Q: What does B2GP-PLYP-D3(BJ)//ωB97X-D3(BJ) give for the gas-phase dissociative electron attachment e⁻ + ZrF(OH)2 → ZrF(OH) + OH⁻ (remark: not checked against measurements; a ground state's spin is unsure)?
A: The 0 K thermochemical threshold energy is 4.03 eV.

Q: What does r2SCAN-D4//ωB97X-D3(BJ) give for the gas-phase dissociative ionization e⁻ + SbH2Me → SbHMe⁺ + H + 2 e⁻ (remark: not checked against measurements)?
A: The 0 K thermochemical threshold energy is 10.90 eV.

Q: What does B2GP-PLYP-D3(BJ)//ωB97X-D3(BJ) give for the gas-phase DEA reaction HfCl(NH3) + e⁻ → Hf(NH3) + Cl⁻ (remark: not checked against measurements)?
A: The 0 K thermochemical threshold energy is 2.15 eV.

Task: estimate the CCSD(T)//ωB97X-D3(BJ) result for the gas-phase ion-pair formation e⁻ + InH2Ph → InH2⁺ + Ph⁻ + e⁻ (remark: not checked against measurements).
Answer: 0 K thermochemical threshold energy 8.82 eV

Task: estimate the ωB97M-V//ωB97X-D3(BJ) result for the gas-phase dissociative electron attachment e⁻ + SiCpMe2 → SiCpMe⁻ (rearranged) + CH3 (remark: not checked against measurements).
Answer: 0 K thermochemical threshold energy 1.82 eV

Q: What does PBE0-D3(BJ)//ωB97X-D3(BJ) give for the gas-phase dissociative electron attachment e⁻ + HfCl2(NEt2) → HfCl(NEt2)⁻ + Cl (remark: not checked against measurements)?
A: The 0 K thermochemical threshold energy is 4.71 eV.

Task: estimate the B2GP-PLYP-D3(BJ)//ωB97X-D3(BJ) result for the ionizing electron–C2H5I collision producing CH2I + CH3⁺ + 2e in the gas phase (parent molecule: iodoethane) (remark: this method's mean absolute error is over its lab check's limit).
Answer: 0 K thermochemical threshold energy 13.51 eV

Task: estimate the ωB97M-V//ωB97X-D3(BJ) result for the gas-phase ion-pair formation e⁻ + Rh(hfac) → Rh⁺ + hfac⁻ + e⁻ (hfac: hexafluoroacetylacetonato) (remark: not checked against measurements; a ground state's spin is unsure; an atom's spin-orbit lowering may be too small).
Answer: 0 K thermochemical threshold energy 6.96 eV

Q: What does r2SCAN-D4//ωB97X-D3(BJ) give for the gas-phase dissociative ionization e⁻ + (SiMeCl2)2 → SiMeCl2⁺ + SiMeCl2 + 2 e⁻ (parent molecule: 1,1,2,2-tetrachloro-1,2-dimethyldisilane) (remark: not checked against measurements)?
A: The 0 K thermochemical threshold energy is 10.45 eV.

Q: What does ωB97M-V//ωB97X-D3(BJ) give for the gas-phase DEA pathway from Mg(NH2)2 to the fragment anion NH2⁻ and its neutral counterpart Mg(NH2) (remark: not checked against measurements)?
A: The 0 K thermochemical threshold energy is 3.01 eV.

Q: What does CCSD(T)//ωB97X-D3(BJ) give for the gas-phase dissociative electron attachment e⁻ + GeH3Et → GeH3⁻ + C2H5 (remark: not checked against measurements)?
A: The 0 K thermochemical threshold energy is 1.58 eV.

Q: What does B2GP-PLYP-D3(BJ)//ωB97X-D3(BJ) give for the gas-phase ion-pair formation e⁻ + MeOCH2CH2OMe → CH3OCHCH2OCH3⁺ + H⁻ + e⁻ (parent molecule: 1,2-dimethoxyethane) (remark: not checked against measurements)?
A: The 0 K thermochemical threshold energy is 9.73 eV.

Task: estimate the B2GP-PLYP-D3(BJ)//ωB97X-D3(BJ) result for the gas-phase DEA reaction TaOI + e⁻ → TaO + I⁻ (remark: not checked against measurements; a ground state's spin is unsure).
Answer: 0 K thermochemical threshold energy 0.09 eV

Q: What does CCSD(T)//ωB97X-D3(BJ) give for the gas-phase dissociative ionization e⁻ + TMDSO → CH3SiHOSiH(CH3)2 + CH3⁺ + 2 e⁻ (parent molecule: 1,1,3,3-tetramethyldisiloxane) (remark: not checked against measurements)?
A: The 0 K thermochemical threshold energy is 13.78 eV.

Task: estimate the B2GP-PLYP-D3(BJ)//ωB97X-D3(BJ) result for the gas-phase dissociative electron attachment e⁻ + Ta(NtBu)F2 → TaF2 + NtBu⁻ (remark: not checked against measurements; a ground state's spin is unsure).
Answer: 0 K thermochemical threshold energy 6.01 eV

Task: estimate the ωB97M-V//ωB97X-D3(BJ) result for the gas-phase ion-pair formation e⁻ + SiMe2(OMe) → SiMe2⁺ + OCH3⁻ + e⁻ (remark: not checked against measurements).
Answer: 0 K thermochemical threshold energy 9.87 eV

Q: What does B2GP-PLYP-D3(BJ)//ωB97X-D3(BJ) give for MoF3⁺ formation from gas-phase MoF3Cl (e⁻ + MoF3Cl → MoF3⁺ + Cl + 2e⁻) (remark: not checked against measurements)?
A: The 0 K thermochemical threshold energy is 12.80 eV.

Q: What does r2SCAN-D4//ωB97X-D3(BJ) give for the gas-phase electron-impact dissociative ionization e + Mo(CO)2(NH3) → Mo(CO)2⁺ + NH3 + 2e (remark: not checked against measurements; a ground state's spin is unsure)?
A: The 0 K thermochemical threshold energy is 8.53 eV.

Task: estimate the B2GP-PLYP-D3(BJ)//ωB97X-D3(BJ) result for the gas-phase dissociative ionization e⁻ + Mo(allyl)3 → Mo(allyl)2⁺ + allyl + 2 e⁻ (remark: not checked against measurements).
Answer: 0 K thermochemical threshold energy 9.16 eV

Task: estimate the r2SCAN-D4//ωB97X-D3(BJ) result for the gas-phase dissociative electron attachment e⁻ + GaMeBr → GaBr + CH3⁻ (remark: not checked against measurements).
Answer: 0 K thermochemical threshold energy 1.02 eV

Q: What does CCSD(T)//ωB97X-D3(BJ) give for dissociative electron capture by gaseous FeCl2(CO) to form the FeCl2⁻ anion and neutral CO (remark: not checked against measurements)?
A: The 0 K thermochemical threshold energy is -1.44 eV.

Task: estimate the ωB97M-V//ωB97X-D3(BJ) result for the gas-phase dissociative ionization e⁻ + SeMe → Se⁺ + CH3 + 2 e⁻ (remark: not checked against measurements).
Answer: 0 K thermochemical threshold energy 12.41 eV

Q: What does r2SCAN-D4//ωB97X-D3(BJ) give for the dissociative (e,2e) reaction of gas-phase SeO2Cl2 leading to neutral SeO2Cl and the Cl⁺ ion (remark: not checked against measurements)?
A: The 0 K thermochemical threshold energy is 14.96 eV.

Task: estimate the B2GP-PLYP-D3(BJ)//ωB97X-D3(BJ) result for the dissociative attachment of a free electron to FeCl(CO)4 (gas phase, products Fe(CO)4⁻ and Cl) (remark: not checked against measurements; spin-contaminated).
Answer: 0 K thermochemical threshold energy 1.07 eV

Task: estimate the CCSD(T)//ωB97X-D3(BJ) result for the dissociative attachment of a free electron to InHCl (gas phase, products InH⁻ and Cl) (remark: not checked against measurements).
Answer: 0 K thermochemical threshold energy 2.32 eV

Task: estimate the B2GP-PLYP-D3(BJ)//ωB97X-D3(BJ) result for the gas-phase dissociative electron attachment e⁻ + CoMe(CO) → Co(CO) + CH3⁻ (remark: not checked against measurements).
Answer: 0 K thermochemical threshold energy 3.06 eV

Q: What does PBE0-D3(BJ)//ωB97X-D3(BJ) give for the gas-phase dissociative ionization e⁻ + WCp2H2 → WCp2H⁺ + H + 2 e⁻ (remark: not checked against measurements)?
A: The 0 K thermochemical threshold energy is 8.91 eV.

Q: What does ωB97M-V//ωB97X-D3(BJ) give for the gas-phase dissociative ionization e⁻ + GeMe2(OMe)2 → GeMe2(OMe)⁺ + OCH3 + 2 e⁻ (remark: not checked against measurements)?
A: The 0 K thermochemical threshold energy is 10.29 eV.

Q: What does PBE0-D3(BJ)//ωB97X-D3(BJ) give for the gas-phase ion-pair formation e⁻ + GeMe2(CF3) → GeMe(CF3)⁻ + CH3⁺ + e⁻ (remark: not checked against measurements)?
A: The 0 K thermochemical threshold energy is 10.69 eV.

Task: estimate the CCSD(T)//ωB97X-D3(BJ) result for the dissociative attachment of a free electron to SiFBrI (gas phase, products SiBrI⁻ and F) (remark: not checked against measurements).
Answer: 0 K thermochemical threshold energy 3.04 eV

Task: estimate the ωB97M-V//ωB97X-D3(BJ) result for the gas-phase dissociative ionization e⁻ + AlCl(NHtBu) → Al(NHtBu)⁺ + Cl + 2 e⁻ (remark: not checked against measurements).
Answer: 0 K thermochemical threshold energy 11.07 eV

Q: What does PBE0-D3(BJ)//ωB97X-D3(BJ) give for the gas-phase dissociative electron attachment e⁻ + SiMe(OH) → SiMe + OH⁻ (remark: not checked against measurements)?
A: The 0 K thermochemical threshold energy is 3.48 eV.